formula	case	theory	remark	result
TS1 for Ta–O cleavage by H$_{3}$PO$_{4}$ in the Ta$_{2}$O$_{5}$ cluster model TaO(OH)$_{2}$-OTaO(OH)$_{2}$ in aqueous solution	4 further explicit waters, etchant at 1 mol/L, a path on which the metal first binds the new group; at this point: Ta-O forms	ωB97M-V/SMD//B3LYP-D4	-	Ta-O WBO (bond to leaving group) 0.91; IAO net charge q(Ta) of the central atom 2.06 e; q$_{IAO}$(leaving O) -0.79 e; Wiberg bond order of the Ta–O bond being formed 0.06
aqueous oxidation of the Si-H bond of Si(OH)3-H by peracetic acid with HF	microsolvated by 3 additional waters, 1 M etchant with its components preassociated, oxidation via a stepwise route	ωB97M-V/SMD//B3LYP-D4	this method missed its lab check	electronic energy of the pre-reaction complex with respect to the separated reactants -41.7 kJ mol⁻¹; E$_{elec}$ rel. to isolated reactants (TS1, Si-O formation, 2 × H transfer) 11.1 kJ mol⁻¹; electronic energy of the intermediate adduct with respect to the isolated reactants -3.3 kJ mol⁻¹; SCF energy of TS2 relative to the separated reactants, H-O bond making with Si-H and O-O bond rupture 40.2 kJ mol⁻¹; product complex (PC) electronic energy relative to infinitely separated reactants -520.3 kJ mol⁻¹
amorphous SiO2 with 4.1 OH per nm²	band of the umbrella of CH3 bonded to C (one mode per cell) at the reacting site after the step O-H* + O-Si(nPr)Cl2* → (O)2Si(nPr)Cl* + HCl (earlier: Si(nPr)Cl3 binds at O-H and loses Cl as HCl), 1.5 nm² cell	GGA-PBEsol	not checked against measurements; one small patch, and a learned potential made the glass; the product may have lower forms	infrared intensity per cell for polarization perpendicular to the surface 2.8 km/mol
CH$_{3}$CH$_{2}$OH(ads) → CH$_{2}$CH$_{2}$OH(ads) + H(ads) on Rh(111) at a PF$_{3}$ precoverage of 3.0 nm⁻²	lateral cell area: 1.01 nm²	optB88-vdW//rev-vdW-DF2	not checked against measurements	reaction energy for separately adsorbed reactants and products 0.08 eV